Compound  Space group  System  Method  Remark  Result
4H-SiC  P63mc  S on C's site next to vanadium (V, which isn't a vacancy) on Si's site, 4H polytype, charge 0, spin 3/2, on the quasi-cubic site of C and the quasi-cubic site of Si, about Cs symmetry, nucleus: Si with 4 C at 1.83 to 1.93 Å, 2.71 Å from the atom with the most spin, mean of 2 alike  HSE06  the isotropic part lacks core polarization  principal ²⁹Si hyperfine value (smallest in size) -7.66 MHz; principal ²⁹Si hyperfine value (middle in size) -8.14 MHz; principal ²⁹Si hyperfine value (largest in size) -9.15 MHz
interstitial-type H defect near the boundary of non-crystalline HfO$_2$ on non-crystalline SiO$_2$  -  0.1 Å into the amorphous HfO2 from interface 1, bonded to 1 O at charge +1, bonded to 1 Si at charge -1, Fermi level at the VBM of amorphous HfO2, against H2 molecules  r2SCAN  one site in one model; not checked against measurements  formation energy (charge +1) -1.92 eV
α-cristobalite SiO$_2$ (101) with silanol number α$_{OH}$ = 4.9 nm⁻² (single silanols)  -  O atom (in C9H21O3Ti; bonded to C and Ti; one of 3 alike) of the adsorbed product of the step O-SiMe3* + Ti(OiPr)4 → O-Ti(OiPr)3* + SiMe3(OiPr) (earlier: SiMe3(NMe2) binds at O-H and loses NMe2 as HNMe2), coverage 0.61 per nm²  r2SCAN+rVV10  the product may have lower forms  bond length O-C 1.43 Å; bond length O-Ti 1.78 Å; height above the adsorbate-free surface's top heavy atom 2.4 Å
w-aluminum nitride  -  erbium incorporated on the aluminum sublattice, neutral  PBEsol (partly with r2SCAN force constants) + T-matrix  not checked against measurements  lowest resonant phonon-scattering frequency (sharp or broad, from the scattering phase shifts) 2.8 THz
wurtzite Al$_{0.75}$Sc$_{0.25}$N with 4.17% of the anions replaced by As  -  stress-free, one quasi-random Al36Sc12N46As2 cell, uniform polarization reversal through the layered hexagonal structure  HSE06 on r2SCAN+rVV10 geometries  -  calculated band gap (at the transition state) 2.5 eV
argutite (germanium dioxide)  -  silver incorporated on the germanium sublattice, net spin 0 μB at charge +1 and 1 μB at charge 0, in a metastable form at charge +1  DD-r2SCAN  such barriers missed their lab check, and real ones can be far lower  Marcus capture barrier (electron capture at charge +1) 2.19 eV; classical capture barrier from the configuration-coordinate curves (hole capture at charge 0) 0.03 eV; Marcus capture barrier (hole capture at charge 0) 0.02 eV
cubic aluminum phosphide  -  boron incorporated on the phosphorus sublattice, neutral, 2 unpaired electrons, 1e20 defects/cm³  PBEsol (partly with r2SCAN force constants) + T-matrix and Boltzmann transport  the same calculation in r2SCAN missed its lab check; leaves out scattering by the defect's spin or reorientation; rough, as its electronic state depends on the k-points  lattice thermal conductivity at 200 K 47.9 W/(m K); lattice thermal conductivity at 400 K 27.7 W/(m K); lattice thermal conductivity at 600 K 19.9 W/(m K)
Al3Li  Pm-3m  interstitial O next to a vacancy of Li  r2SCAN  not checked against measurements; probably only metastable against splitting into two defects  formation energy relative to that of O's most stable site (extreme Al-rich limit, where a native defect costs no energy) 0.69 eV; formation energy relative to that of O's most stable site (extreme Li-rich limit, where a native defect costs no energy) 1.06 eV; formation energy relative to that of O's most stable site (chemical potentials midway between their two extremes) 0.88 eV
clean GaAs(110) surface  -  C atom (bonded to 3 H and C; one of 2 alike) of intact adsorbed iPrOH, coverage 0.74 per nm²  HSE06 ΔSCF on r2SCAN+rVV10 geometries  its lab check passed, but had no case like this  core-level C 1s binding energy (from the vacuum level of the adsorbate-free surface, calibrated to one measured line) 290.23 eV
Rh atom inserted into amorphous La$_2$O$_3$  -  charge -1, Fermi level at mid-gap, mean over cells' lowest sites  PBEsol on r2SCAN geometries  not checked against measurements; a learned potential made the glass; the glass settled further in some cells  solution energy (against bulk Rh) 1.90 eV; solution energy (against a free Rh atom) -4.77 eV
solution equilibrium [Ga(H$_2$O)$_6$]^3+ + C$_4$H$_{13}$N$_3$ <=> [Ga(C$_4$H$_{13}$N$_3$)(H$_2$O)$_3$]^3+ + 3 H$_2$O with water as the solvent  -  ligand, in any protonation state: diethylenetriamine  r2SCAN-D4/SMD//B3LYP-D4 with no outer waters  the same calculation in ωB97M-V/SMD missed its lab check; the method's mean absolute error on like measurements is 10.1 log units  log10 of the binding constant at 25 °C 26.9
single Cr adatom at a triangular-microfacet step edge (B step) on the (111) face of Pt  -  -  transition-state theory on PBEsol  the same calculation in r2SCAN+rVV10 missed its lab check on barriers  rate per path of descending the step by a hop (25 °C) 11000 s⁻¹; rate per path of descending the step by a hop (100 °C) 530000 s⁻¹; rate per path of descending the step by a hop (250 °C) 4.4e+07 s⁻¹; rate per path of descending the step by a hop (400 °C) 5e+08 s⁻¹
initially bare Rh(111), after adsorbing 1.3 Cl per nm²  -  0.75 nm² cell  r2SCAN+rVV10  its electronic state is in doubt; r2SCAN+rVV10's magnetism here may be an artefact  number of broken back bonds in the cell 0
O3≡Si• dangling bond near the SiO$_2$/Si$_{0.5}$Ge$_{0.5}$(001) interface, with the Si$_{0.5}$Ge$_{0.5}$ pseudomorphically strained to Si  -  3.6 Å into the amorphous SiO2 from interface 2, total charge 0, reaction: Si-F + H2O → Si-OH + HF  RPBE  one path at one site in one model; not checked against measurements  forward barrier 1.23 eV
reaction Ir(MeCp)(cod)* → Ir(cyclo[C(CH2)CHCHCHCH])(cod)* + H* on Ir(111) precovered with 3.7 NH per nm²  -  1.61 nm² cell, cod: 1,5-cyclooctadiene  harmonic transition-state theory on r2SCAN+rVV10//rev-vdW-DF2  the same calculation in rev-vdW-DF2 missed its lab check on clean surfaces' barriers; the layer has a lower arrangement that the search missed; the search may have missed a lower arrangement of the layer; any barrier to entering the layer is left out; may be too fast, as any rise to the separated fragments isn't counted  log10 of the reaction probability per collision from the gas (300 °C, if the layer doesn't block it) -3.0
gaseous NiCl2(tmeda)  -  name: dichloro(tetramethylethylenediamine)nickel  ωB97M-V//ωB97X-D3(BJ)  a ground state's spin is unsure  change in the cation's energy on relaxing from the neutral's geometry -0.44 eV
Ga-Zn-O in the amorphous phase (Ga:Zn at. ratio 2:1)  -  Zn atom (with a share of the trapped electrons; neighbours O at 2.04, 2.05 and 2.07 Å; nearest metal Ga at 2.42 Å; 5.19 Å from the defect) at interstitial H (charge -1; as a hydroxyl; nearest metals Ga at 2.4 Å, Ga at 2.6 Å, Ga at 2.8 Å, Ga at 2.9 Å and Ga at 3.1 Å)  LAK on r2SCAN geometries  such values missed their lab check; a learned potential made the glass; metals trap two of the electrons  quadrupole coupling C_Q of ⁶⁷Zn 15.7 MHz; field-gradient asymmetry η 0.76
amorphous Ta2O5 with 4.7 OH per nm²  -  surface O atom (bonded to 2 Ta, and to Si of the adsorbate; 1.8 Å below the adsorbate-free surface's top heavy atom) beside reacted SiMe3Cl (split into C3H9Si (on O) and Cl (with no bond to the surface)), coverage 0.79 per nm²  r2SCAN on r2SCAN+rVV10 geometries  one small patch, and a learned potential made the glass; the surface is metastable, as it has a lower form; other products may be lower  Bader charge of O (ground state) -1.45 e; Bader charge of O (with the core hole, counting its charge) -0.87 e
ordered ZnSe$_{0.25}$S$_{0.75}$  P-43m  argon interstitial defect, an ordered alloy  HSE06  the carriers may be the host's own; a lower state may be missing; the host's gap may be too narrow; this method missed its lab check  transition level above valence band (+2/0) 1.02 eV; transition level below conduction band (+2/0) 2.01 eV
SiH$_3$SiHSiH$_2$ adsorbed on the Co/Si-terminated CoSi$_2$(110) surface  -  -  rev-vdW-DF2  some starts fell apart, so it may be short-lived  shortest bond from adsorbate Si to surface Si 2.34 Å; shortest bond from adsorbate Si to surface Co 2.37 Å; shortest bond from adsorbate H to surface Co 1.61 Å; longest Si-H bond length within the adsorbate 1.71 Å; longest Si-Si bond length within the adsorbate 2.38 Å
beta-Si3N4  P63/m  Ag on Si's site, charge -2, spin 1/2, about Cs symmetry, nucleus: Ag with 4 N at 2.04 to 2.09 Å, part of the defect and with the most spin  r2SCAN on HSE06 geometries  -  net spin on the atom (in its Voronoi cell) 0.391 electrons
zinc-blende indium phosphide  F-43m  nitrogen incorporated on the phosphorus sublattice neighboring a vacant phosphorus site, charge -1  r2SCAN  such values missed their lab check, which had only other elements; one k-point can split like atoms by about 0.3 eV  initial-state P 2p binding-energy shift from the perfect crystal (one atom 5.2 Å from the defect's centre) -0.14 eV; initial-state P 2p binding-energy shift from the perfect crystal (one atom 5.3 Å from the defect's centre) -0.11 eV; initial-state P 2p binding-energy shift from the perfect crystal (one atom 5.4 Å from the defect's centre) -0.17 eV; initial-state P 2p binding-energy shift from the perfect crystal (mean over 2 atoms 5.6 Å from the defect's centre) -0.33 eV; initial-state P 2p binding-energy shift from the perfect crystal (one atom 6.2 Å from the defect's centre) -0.19 eV; initial-state In 3d binding-energy shift from the perfect crystal (one atom 6.2 Å from the defect's centre) -0.32 eV
lone Mg adatom at a step of Ag(100) whose edge runs along a close-packed row  -  -  transition-state theory on r2SCAN+rVV10  this method missed its lab check on barriers  rate per path of hopping along the step's foot (25 °C) 1.8e+08 s⁻¹; rate per path of hopping along the step's foot (100 °C) 1.4e+09 s⁻¹; rate per path of hopping along the step's foot (250 °C) 1.4e+10 s⁻¹; rate per path of hopping along the step's foot (400 °C) 4.8e+10 s⁻¹
amorphous InGaZnO_x (In/Ga/Zn molar ratio 2/3/1)  -  O atom (of a hydroxyl; neighbours Ga at 1.90 Å (which has 5 O), In at 2.09 Å (6 O); H at 0.983 Å; 0.98 Å from the defect) at interstitial H (charge +1; as a hydroxyl; nearest metals Ga at 2.5 Å, Ga at 2.6 Å, Ga at 2.6 Å, Zn at 2.7 Å and In at 2.8 Å)  LAK with a full core hole on r2SCAN geometries  such values missed their lab check; a learned potential made the glass  shift of the onset of the O K-edge absorption (relative to the same atom without the defect) 2.41 eV; shift of the centroid of the O K-edge absorption (relative to the same atom without the defect) 1.38 eV
initially adsorbate-free p(2×2) buckled-dimer Si$_{0.5}$Ge$_{0.5}$(100), bearing 3.3 adsorbed O atoms per nm²  -  1.23 nm² cell  HSE06//r2SCAN+rVV10  a rebuilt layer, which a real surface needn't reach; one random arrangement of the alloy; r2SCAN+rVV10 missed its lab check on level shifts  highest occupied level of the slab's upper half (relative to vacuum) -5.61 eV; lowest unoccupied level of the slab's upper half (relative to vacuum) -4.43 eV
In-Zn-O in the amorphous phase (In:Zn at. ratio 2:1)  -  H atom (neighbours Zn at 1.73 Å (which has 4 O), In at 1.83 Å (4 O); nearest O at 2.24 and 2.63 Å) at an O vacancy with one H 2.6 Å away (charge 0; as H on metal; the missing O was bonded to 3 In and 1 Zn; the metals nearest to the vacant site are In at 1.8 Å, Zn at 1.9 Å, In at 2.2 Å, In at 2.7 Å and In at 3.4 Å)  HSE06 on r2SCAN geometries  a learned potential made the glass; the structure isn't a minimum in HSE06; it may ionize in a larger cell; this form is never the stable one in HSE06  net s spin on the atom (in its PAW sphere) 0.010 electrons
atomic oxygen incorporated interstitially just below the Al-terminated (100) facet of RuAl  -  the most weakly bound atom of an adsorbed layer of 5.6 O atoms/nm² (4 per cell), with the others left on the surface, most stable site 2.15 to 4.3 Å deep  rev-vdW-DF2  -  height of O above the clean surface's top atoms -2.61 Å; distance from O to the nearest Al 1.80 Å; distance from O to the nearest Ru 2.22 Å; distance from O to the nearest other O of the layer 4.95 Å; Bader charge of O -1.40 e
bcc Mo Σ13 (431)[-111] symmetric tilt grain boundary containing Rh  -  one solute atom per 1.01 nm²  r2SCAN  not checked against measurements  free-surface segregation energy from a substitutional site in bulk Mo (negative if bound) (solute at its most stable site on either fracture surface) -1.31 eV
reaction [Pb(H$_3$SiO$_4$)(H$_2$O)$_3$]⁺(aq) ⇌ [Pb(H$_3$SiO$_4$)(OH)(H$_2$O)$_2$](aq) + H⁺(aq)  -  ligand, in any protonation state: silicate  ωB97M-V/SMD//B3LYP-D4 with 12 explicit outer waters  this method missed its lab check; the method's mean absolute error on like measurements is 1.6 log units  pKa at 25 °C 7.5; standard Gibbs energy of reaction at 25 °C 42.6 kJ/mol
amorphous-phase TiO$_2$  -  reaction Ti-O + CH3OH → Ti-OCH3 + H-O of one molecule with one Ti-O bond, at one 2.08 Å bond picked for a low transition state, with the attacked Ti bonded to 5 O, and the leaving O to 2 Ti at an angle of 143° to the bond, with the molecule beside it, before it reacts  r2SCAN+rVV10  a learned potential made the glass  Bader charge of the attacked Ti 2.33 e; Bader charge of the leaving O -1.06 e; Bader charge of the molecule's O -1.21 e; Bader charge of the transferred H 0.65 e
Zr interface diffusion at the Ir(111) ∥ α-quartz SiO$_2$(0001) CSL interface (O-terminated)  -  matched at 13:4 surface cells, rotated by 13.9°, SiO2 strained by -0.4% and -0.4%  r2SCAN  this method missed its lab check; an idealized interface  migration barrier of the pair of substitutional Zr and a vacancy on Ir sites (along [-101]) 3.23 eV; migration barrier of the pair of substitutional Zr and a vacancy on Ir sites (along [1-21]) 3.23 eV
amorphous InGaZnO_x (In/Ga/Zn molar ratio 10/1/1)  -  In atom (bonded to 5 O at 2.06 to 2.30 Å), defect-free, quenched sample 6  LAK on r2SCAN geometries  such values missed their lab check, which had only other elements; a learned potential made the glass  quadrupole coupling C_Q of ¹¹⁵In -187 MHz